DFT results

crystal	space group	method	remark	volume [Å³ per atom]
Ba2NdRuO6	Fm-3m	SOGGA11	doubtful	14.7